Relaxed structures from a DFT study of K on Sn's site next to interstitial H in SnO (P4/nmm)

They can include metastable forms, forms that only their symmetry keeps from distorting, and reference structures, such as a clean host or a free molecule. Many lattices were held, and may come from another functional. Learned potentials proposed many of the starting structures, and made any amorphous part.

A supercell with the defect (1 H, 1 K, 36 O and 35 Sn atoms), relaxed in r2SCAN:
73
Lattice="-3.8079 3.8079 -9.8774 11.4238 0 0 -3.8079 -11.4238 0" pbc="T T T"
O -4.874 -6.628 -9.871
O -0.875 -6.611 -9.855
O 4.695 -0.865 -9.871
O 0.945 2.965 -9.855
O 1.116 -4.834 -9.803
O 0.976 -0.924 -9.829
O 6.637 0.948 -9.802
O 4.615 -4.807 -9.728
Sn -2.875 -6.637 -8.79
Sn -2.813 0.904 -8.76
Sn -6.698 -6.762 -8.693
Sn 0.993 -6.737 -8.707
Sn 1.006 -2.83 -8.734
Sn 4.69 -2.784 -8.728
Sn 0.94 0.966 -8.725
Sn 4.726 0.969 -8.719
K -2.856 -2.997 -8.522
Sn -4.74 -8.558 -6.116
Sn 2.882 -8.58 -6.113
Sn -1.004 -8.543 -6.092
Sn 2.868 -4.771 -6.091
Sn -0.944 -1.002 -6.072
Sn 2.844 -0.945 -6.122
Sn -0.929 -4.747 -6.019
Sn 6.621 -4.726 -6.044
Sn 6.651 -0.941 -6.038
O 0.926 -8.568 -5.005
O 4.817 -8.583 -4.955
O 6.659 -6.621 -4.97
O 2.871 -2.845 -4.977
O 0.95 -0.984 -4.963
O -0.936 0.912 -5.023
O 2.813 0.978 -4.951
O -2.891 -8.549 -4.887
O 2.872 -6.707 -4.932
O -0.977 -6.634 -4.915
O 0.98 -4.783 -4.909
O 4.75 -4.764 -4.902
O -2.879 -4.714 -4.921
O 6.614 -2.829 -4.878
O -2.849 -0.983 -4.907
O 4.745 -0.892 -4.926
O 6.678 0.957 -4.909
O -0.934 -2.878 -4.835
Sn 0.967 -6.692 -3.786
Sn 4.773 -6.68 -3.783
Sn -2.892 -6.628 -3.767
Sn 0.991 -2.853 -3.754
Sn 4.721 -2.835 -3.751
Sn 0.93 0.934 -3.796
Sn 8.612 0.943 -3.795
Sn 4.73 0.987 -3.824
Sn 8.555 -2.854 -3.714
H 0.929 -9.472 -1.315
Sn -1.3 -8.509 -1.204
Sn 3.182 -8.528 -1.231
Sn 6.637 -4.704 -1.169
Sn -0.945 -1.037 -1.164
Sn 2.846 -0.939 -1.165
Sn 6.665 -0.907 -1.154
Sn 6.691 -8.621 -1.131
Sn -0.925 -4.78 -1.124
Sn 2.857 -4.812 -1.149
O 0.922 -8.838 -0.565
O 3.078 -6.752 -0.113
O -1.187 -6.701 -0.105
O 6.663 -6.624 -0.081
O 0.986 -4.651 -0.098
O 6.686 -10.606 -0.025
O 2.942 -2.827 -0.045
O 6.595 -2.785 -0.019
O 0.978 -1.031 -0.036
O 8.546 -0.982 -0.035

A supercell with the defect (1 H, 1 K, 36 O and 35 Sn atoms), relaxed in HSE06:
73
Lattice="-3.8079 3.8079 -9.8774 11.4238 0 0 -3.8079 -11.4238 0" pbc="T T T"
O -4.885 -6.636 -9.87
O 4.687 -0.862 -9.871
O 0.945 2.971 -9.865
O -0.868 -6.614 -9.85
O 1.121 -4.838 -9.806
O 0.981 -0.921 -9.825
O 6.632 0.945 -9.804
O 4.61 -4.808 -9.735
Sn -2.877 -6.645 -8.797
Sn -2.816 0.906 -8.769
Sn -6.703 -6.765 -8.704
Sn 0.997 -6.741 -8.714
Sn 1.012 -2.827 -8.74
Sn 4.683 -2.782 -8.738
Sn 0.942 0.969 -8.734
Sn 4.725 0.969 -8.727
K -2.856 -2.986 -8.521
Sn -4.742 -8.56 -6.107
Sn 2.883 -8.58 -6.104
Sn -1 -8.545 -6.083
Sn 2.87 -4.769 -6.085
Sn -0.937 -0.998 -6.058
Sn 2.844 -0.944 -6.109
Sn -0.925 -4.752 -6.014
Sn 6.618 -4.73 -6.039
Sn 6.647 -0.934 -6.029
O 0.926 -8.569 -4.999
O 4.818 -8.586 -4.954
O 6.656 -6.62 -4.968
O 2.873 -2.845 -4.974
O 0.951 -0.983 -4.953
O -0.934 0.912 -5.016
O -2.89 -8.546 -4.889
O 2.873 -6.708 -4.933
O -0.975 -6.632 -4.915
O 0.982 -4.785 -4.913
O 4.751 -4.765 -4.901
O -2.881 -4.716 -4.928
O 6.612 -2.828 -4.886
O -2.846 -0.982 -4.909
O 4.745 -0.888 -4.924
O 2.812 0.98 -4.946
O 6.677 0.956 -4.903
O -0.932 -2.882 -4.838
Sn 0.969 -6.692 -3.795
Sn 4.773 -6.68 -3.79
Sn -2.893 -6.627 -3.777
Sn 0.989 -2.857 -3.761
Sn 4.725 -2.836 -3.76
Sn 0.931 0.939 -3.798
Sn 8.612 0.941 -3.799
Sn 4.729 0.987 -3.827
Sn -2.868 -2.857 -3.728
H 0.929 -9.463 -1.314
Sn -1.303 -8.51 -1.193
Sn 3.187 -8.529 -1.217
Sn 6.636 -4.702 -1.164
Sn 10.477 -1.04 -1.159
Sn 2.842 -0.94 -1.16
Sn 6.691 -8.622 -1.128
Sn -0.927 -4.778 -1.12
Sn 2.862 -4.81 -1.141
Sn 6.668 -0.904 -1.147
O 0.918 -8.849 -0.554
O 3.09 -6.75 -0.109
O -1.199 -6.699 -0.106
O 6.661 -6.624 -0.084
O 0.987 -4.642 -0.107
O 6.686 -10.61 -0.031
O 2.946 -2.824 -0.044
O 6.593 -2.779 -0.021
O 0.974 -1.039 -0.039
O 8.548 -0.984 -0.033

A supercell with the defect (1 H, 1 K, 36 O and 35 Sn atoms), relaxed in PBEsol:
73
Lattice="-3.8079 3.8079 -9.8774 11.4238 0 0 -3.8079 -11.4238 0" pbc="T T T"
O -4.881 -6.628 -9.866
O -0.871 -6.608 -9.852
O 0.947 2.966 -9.854
O 1.122 -4.834 -9.791
O 0.971 -0.926 -9.826
O 6.638 0.946 -9.799
O 4.61 -4.809 -9.701
Sn -2.873 -6.63 -8.787
Sn -2.808 0.907 -8.759
Sn -6.708 -6.775 -8.684
Sn 1.001 -6.746 -8.701
Sn 1.007 -2.833 -8.724
Sn 4.69 -2.778 -8.718
Sn 0.939 0.97 -8.717
Sn 4.721 0.969 -8.713
K -2.858 -2.996 -8.541
Sn -4.736 -8.553 -6.118
Sn 2.883 -8.584 -6.122
Sn -1.008 -8.54 -6.094
Sn 2.872 -4.768 -6.094
Sn 6.611 -4.732 -6.052
Sn -0.939 -1.001 -6.074
Sn 2.844 -0.94 -6.125
Sn -0.914 -4.747 -6.028
Sn 6.644 -0.927 -6.041
O 0.923 -8.571 -5.005
O 4.818 -8.585 -4.956
O 6.655 -6.62 -4.958
O 2.875 -2.838 -4.974
O 0.951 -0.984 -4.954
O -0.932 0.917 -5.022
O -2.888 -8.541 -4.872
O 2.871 -6.711 -4.939
O -0.97 -6.629 -4.912
O 0.99 -4.778 -4.9
O 4.746 -4.767 -4.889
O -2.88 -4.714 -4.942
O 6.609 -2.828 -4.892
O -2.847 -0.981 -4.907
O 4.743 -0.884 -4.916
O 2.807 0.981 -4.946
O 6.677 0.963 -4.891
O -0.932 -2.881 -4.832
Sn 0.972 -6.693 -3.777
Sn 4.768 -6.684 -3.77
Sn -2.889 -6.617 -3.755
Sn 0.927 0.937 -3.78
Sn 8.617 0.945 -3.783
Sn 4.725 0.994 -3.811
Sn 0.996 -2.851 -3.74
Sn 8.551 -2.859 -3.716
Sn 4.723 -2.832 -3.74
H 0.926 -9.5 -1.35
Sn -1.312 -8.518 -1.206
Sn 3.187 -8.533 -1.239
Sn 2.863 -4.814 -1.156
Sn 6.634 -4.704 -1.18
Sn -0.947 -1.046 -1.183
Sn 2.85 -0.932 -1.179
Sn 6.661 -0.905 -1.164
Sn 6.696 -8.618 -1.133
Sn -0.927 -4.778 -1.134
O 0.917 -8.85 -0.593
O 3.074 -6.757 -0.11
O -1.186 -6.704 -0.106
O 6.664 -6.62 -0.082
O 0.99 -4.656 -0.098
O 2.944 -2.824 -0.055
O 0.977 -1.034 -0.051
O 6.684 -10.61 -0.041
O 8.506 -4.671 -0.001
O 6.592 -2.787 -0.024
O 8.545 -0.987 -0.042

A supercell with the defect (1 H, 1 K, 36 O and 35 Sn atoms), relaxed in RPBE:
73
Lattice="-3.8079 3.8079 -9.8774 11.4238 0 0 -3.8079 -11.4238 0" pbc="T T T"
O -4.87 -6.605 -9.838
O -0.88 -6.586 -9.834
O 1.133 -4.827 -9.787
O 0.948 -0.948 -9.827
O 6.653 0.954 -9.77
O 0.946 2.981 -9.812
O 4.606 -4.802 -9.665
Sn 4.714 -6.779 -8.654
Sn 1.005 -6.742 -8.677
Sn -2.873 -6.607 -8.73
Sn 0.994 -2.841 -8.692
Sn 4.701 -2.763 -8.692
Sn -2.788 0.913 -8.735
Sn 0.923 0.957 -8.694
Sn 4.714 0.967 -8.688
K -2.868 -2.995 -8.45
Sn 2.891 -8.595 -6.155
Sn -4.717 -8.547 -6.15
Sn 2.839 -0.935 -6.164
Sn -1.026 -8.544 -6.12
Sn 2.874 -4.777 -6.118
Sn -0.888 -4.747 -6.064
Sn 6.577 -4.74 -6.095
Sn -0.93 -1.019 -6.111
Sn 6.639 -0.911 -6.077
O -0.92 0.91 -5.059
O 0.911 -8.583 -5.033
O 4.839 -8.589 -4.973
O 6.656 -6.612 -4.96
O -2.887 -4.699 -5.009
O 2.886 -2.832 -4.994
O 0.951 -0.997 -4.965
O 2.874 -6.738 -4.94
O -0.968 -6.623 -4.924
O 1.013 -4.785 -4.888
O 4.73 -4.777 -4.873
O 6.59 -2.827 -4.925
O -2.844 -0.995 -4.92
O 4.74 -0.866 -4.932
O 2.785 0.979 -4.948
O 6.692 0.969 -4.882
O -2.894 -8.532 -4.845
O -0.921 -2.899 -4.818
Sn 0.975 -6.711 -3.757
Sn 0.913 0.925 -3.757
Sn 8.635 0.94 -3.772
Sn 4.718 0.998 -3.792
Sn 4.774 -6.698 -3.744
Sn -2.887 -6.589 -3.745
Sn 1.009 -2.853 -3.714
Sn 8.541 -2.874 -3.717
Sn 4.72 -2.824 -3.728
H 0.917 -9.517 -1.323
Sn 3.181 -8.532 -1.259
Sn -1.318 -8.512 -1.219
Sn -0.91 -4.773 -1.15
Sn 2.852 -4.838 -1.176
Sn 6.624 -4.709 -1.208
Sn -0.946 -1.055 -1.205
Sn 2.868 -0.911 -1.198
Sn 6.642 -0.897 -1.172
Sn 6.708 -8.607 -1.148
O 0.91 -8.822 -0.622
O 6.685 -10.616 -0.051
O 3.038 -6.78 -0.086
O -1.165 -6.702 -0.102
O 6.671 -6.607 -0.072
O 0.996 -4.672 -0.069
O 2.952 -2.823 -0.087
O 0.992 -1.026 -0.064
O 8.516 -4.659 -0.022
O 6.57 -2.798 -0.024
O 8.531 -0.99 -0.04
